- ZrScPb2 [Pmma], on the lattice of ZrTiPb2: DFT-PBE N(E) within ~0.4 eV of E_F 0.705 states/eV per atom